Calculated properties

compound; case; theory; remark; Ea from the adsorbed reactant [eV]; ETS relative to the gas-phase reactant [eV]; change in transition-state energy from the clean surface, with both energies relative to the gas [eV]
CoCl2* → CoCl* + Cl* on Co-precovered, Si-terminated CoSi2(111) (5.4 Co/nm²); supercell area of 1.12 nm²; r2SCAN+rVV10//rev-vdW-DF2; the same calculation in rev-vdW-DF2 missed its lab check on clean surfaces' barriers; 0.59; -3.25; -0.56